Al12Zn3Cu (P4/mmm) | r2SCAN | absorption cross section per unit volume of a small sphere in water from 400 to 700 nm: 4.4 μm²/μm³ | absorption cross section per unit volume of a small sphere in water from 700 to 1350 nm: 1.1 μm²/μm³
Ga2PtRuLa (P4/nmm) | r2SCAN | absorption cross section per unit volume of a small sphere in water from 400 to 700 nm: 19 μm²/μm³ | absorption cross section per unit volume of a small sphere in water from 700 to 1350 nm: 4.4 μm²/μm³
CaPt4Ga2Al (R-3m) | r2SCAN | absorption cross section per unit volume of a small sphere in water from 400 to 700 nm: 24 μm²/μm³ | absorption cross section per unit volume of a small sphere in water from 700 to 1350 nm: 4.6 μm²/μm³
In3Ir2Ti2Zr (Amm2) | r2SCAN | absorption cross section per unit volume of a small sphere in water from 400 to 700 nm: 12 μm²/μm³ | absorption cross section per unit volume of a small sphere in water from 700 to 1350 nm: 3.3 μm²/μm³
CuCaSr (C2/m) | r2SCAN | absorption cross section per unit volume of a small sphere in water from 400 to 700 nm: 56 μm²/μm³ | absorption cross section per unit volume of a small sphere in water from 700 to 1350 nm: 5.5 μm²/μm³
L10 NiFe (P4/mmm) | r2SCAN | absorption cross section per unit volume of a small sphere in water from 400 to 700 nm: 14 μm²/μm³ | absorption cross section per unit volume of a small sphere in water from 700 to 1350 nm: 5.7 μm²/μm³
Ga8Zn3La3 (C2/m) | r2SCAN | absorption cross section per unit volume of a small sphere in water from 400 to 700 nm: 12 μm²/μm³ | absorption cross section per unit volume of a small sphere in water from 700 to 1350 nm: 4.0 μm²/μm³
La3BiTe2 (Immm) | r²SCAN+rVV10 | absorption cross section per unit volume of a small sphere in water from 400 to 700 nm: 12 μm²/μm³ | absorption cross section per unit volume of a small sphere in water from 700 to 1350 nm: 18 μm²/μm³
Al2AuCu (Pmm2) | r2SCAN | absorption cross section per unit volume of a small sphere in water from 400 to 700 nm: 11 μm²/μm³ | absorption cross section per unit volume of a small sphere in water from 700 to 1350 nm: 2.8 μm²/μm³
IrYLa (C2/m) | r2SCAN | absorption cross section per unit volume of a small sphere in water from 400 to 700 nm: 16 μm²/μm³ | absorption cross section per unit volume of a small sphere in water from 700 to 1350 nm: 7.4 μm²/μm³
Rh2Sr2Si (C2/c) | r2SCAN | absorption cross section per unit volume of a small sphere in water from 400 to 700 nm: 20 μm²/μm³ | absorption cross section per unit volume of a small sphere in water from 700 to 1350 nm: 5.2 μm²/μm³
Ag2Cs3I7 (I4/mmm) | r²SCAN+rVV10 | absorption cross section per unit volume of a small sphere in water from 400 to 700 nm: 6.4 μm²/μm³ | absorption cross section per unit volume of a small sphere in water from 700 to 1350 nm: 23 μm²/μm³